Formula & Space group & Method & Cell volume per atom [Å³/atom] \\
\hline
W3TaMo2Al2 & Pmm2 & r2SCAN+SOC & 15.6 \\